DFT results

La$_{6}$NiSn$_{2}$ [P31m] | DFT-HSE06 (remark: doubtful: the cell's symmetry or starting geometry may have kept it from a lower structure) | density of states within about 0.4 eV of the Fermi level: 0.919 states/eV per atom
CaPtGa [P-6m2] | DFT-HSE06 | density of states within about 0.4 eV of the Fermi level: 0.458 states/eV per atom
ScHfZn2 [P4/mmm] | DFT-HSE06 | density of states within about 0.4 eV of the Fermi level: 0.498 states/eV per atom
ScZrAuZn [P4mm], Mn substituting for Zr, 1 in 8 | optPBE-vdW | density of states within about 0.4 eV of the Fermi level: 0.856 states/eV per atom | spin polarisation near the Fermi level: -3.59 % | net spin moment of the cell: 4.106 μB | largest spin moment on one atom: 3.706 μB
Hf$_{6}$ZrN$_{7}$ [C2/m], C$_\text{N}$ defect (site 3 of 4), 1 out of 21 | r2SCAN+rVV10 | density of states within about 0.4 eV of the Fermi level: 0.289 states/eV per atom
ordered W$_{0.25}$Mo$_{0.75}$S$_{0.5}$Te$_{1.5}$ [Pm], Bi$_\text{Mo}$ defect (site 3 of 3), 1 out of 6 | HSE06+D3(BJ) | density of states within about 0.4 eV of the Fermi level: 0.213 states/eV per atom
SrMgCu$_{10}$ [Pmmm], neutral V$_\text{Cu}$ defect (site 5 of 5), 24-atom simulation cell | DFT-PBEsol | density of states within about 0.4 eV of the Fermi level: 0.336 states/eV per atom
Cu$_{2}$I$_{3}$ [Cc], Hg$_\text{Cu}$ defect (site 2 of 2), 1 out of 12 | OFR2 | density of states within about 0.4 eV of the Fermi level: 0.847 states/eV per atom
Hf$_{3}$InN$_{2}$ [P6$_{3}$/mmc], Bi$_\text{In}$ defect, 1 out of 6 | AM05 | density of states within about 0.4 eV of the Fermi level: 0.348 states/eV per atom
NbTe$_{5}$ [Cmcm], neutral V$_\text{Te}$ defect (6-fold site), 36-atom simulation cell | HSE06+D3(BJ) | density of states within about 0.4 eV of the Fermi level: 0.256 states/eV per atom
ordered BaAg$_{2}$Sb$_{0.5}$As$_{1.5}$ [P$\bar{4}$m2] | r2SCAN+D3(BJ)-ATM | density of states within about 0.4 eV of the Fermi level: 0.300 states/eV per atom
Sc3ZnO [Pm-3m], F substituting for O, 1 in 7 | vdW-DF3-opt2 | density of states within about 0.4 eV of the Fermi level: 0.514 states/eV per atom
ordered Sn$_{1.5}$Ge$_{3.5}$C [Cm], Si$_\text{Sn}$ defect (site 1 of 3), 1 out of 9 | DFT (LDA) | density of states within about 0.4 eV of the Fermi level: 0.171 states/eV per atom
Ruddlesden–Popper Sr$_{3}$V$_{2}$O$_{7}$, K$_\text{Sr}$ defect (9-fold site), 1 out of 12 | DFT-PBEsol | density of states within about 0.4 eV of the Fermi level: 0.315 states/eV per atom | spin polarisation near the Fermi level: 5.64 % | net spin moment of the cell: 1.054 μB | largest spin moment on one atom: 0.177 μB
CaMgSc$_{2}$Zn$_{4}$ [R$\bar{3}$m] | DFT-r2SCAN | density of states within about 0.4 eV of the Fermi level: 0.495 states/eV per atom
UMoC2 [Pnma] | r2SCAN+SOC | density of states within about 0.4 eV of the Fermi level: 0.939 states/eV per atom
CaMgIn [Pnma] | AM05 | density of states within about 0.4 eV of the Fermi level: 0.611 states/eV per atom
TaPd$_{9}$Zn$_{2}$ [P4/mmm], neutral V$_\text{Zn}$ defect, 48-atom simulation cell | DFT-HSE06 | density of states within about 0.4 eV of the Fermi level: 0.548 states/eV per atom
Ti$_{3}$AgS$_{6}$ [P$\bar{3}$1c] | DFT-PBEsol | density of states within about 0.4 eV of the Fermi level: 0.410 states/eV per atom
Y$_{6}$RhZn$_{5}$ [C2/m] | DFT-HSE06 | density of states within about 0.4 eV of the Fermi level: 0.529 states/eV per atom
Bi$_{3}$Se$_{4}$ [R$\bar{3}$m] | r2SCAN+rVV10 | density of states within about 0.4 eV of the Fermi level: 0.372 states/eV per atom
Ru3CuAl4 [P4/mmm], Zn substituting for Al, 25% Zn | rMS-RPBEl | density of states within about 0.4 eV of the Fermi level: 0.594 states/eV per atom
Ru$_{2}$AlSi [P4/mmm], Ir$_\text{Ru}$ defect, 1 out of 16 | DFT-r2SCAN | density of states within about 0.4 eV of the Fermi level: 0.336 states/eV per atom
Mg$_{3}$Ag$_{4}$Al [R$\bar{3}$m], neutral V$_\text{Ag}$ defect (14-fold site), 32-atom simulation cell | DFT-r2SCAN | density of states within about 0.4 eV of the Fermi level: 0.272 states/eV per atom
CaNb$_{2}$Ru$_{3}$ [P4/mmm] | DFT-HSE06 | density of states within about 0.4 eV of the Fermi level: 0.378 states/eV per atom | shear modulus (Hill average): 87.23 GPa | Young's modulus (Hill average): 219.1 GPa | elastic constant C11: 339.9 GPa | elastic constant C12: 94.98 GPa | elastic constant C13: 66.82 GPa
ordered W$_{0.75}$Mo$_{0.25}$N [Pmn2$_{1}$], neutral B$_\text{i}$ defect, 32-atom simulation cell | vdW-DF2 | density of states within about 0.4 eV of the Fermi level: 0.421 states/eV per atom
La3Pt4Ge4 [Immm], neutral La interstitial, 33-atom cell | DFT-r2SCAN | density of states within about 0.4 eV of the Fermi level: 0.520 states/eV per atom
SrRhGa$_{3}$ [I4mm], neutral V$_\text{Ga}$ defect (5-fold site), 25-atom simulation cell | DFT-PBEsol | density of states within about 0.4 eV of the Fermi level: 0.532 states/eV per atom
LaAu$_{2}$GaSi [P4/nmm], neutral Ga$_\text{La}$ defect, 40-atom simulation cell | DFT-PBEsol | density of states within about 0.4 eV of the Fermi level: 0.402 states/eV per atom
Ti$_{2}$Ge [P31m] | DFT-r2SCAN | density of states within about 0.4 eV of the Fermi level: 0.642 states/eV per atom
TaPd [P4/nmm] | DFT-r2SCAN | density of states within about 0.4 eV of the Fermi level: 0.565 states/eV per atom
In$_{5}$Ga$_{2}$As$_{2}$Sb$_{5}$ [R3m] | DFT (LDA) | density of states within about 0.4 eV of the Fermi level: 0.073 states/eV per atom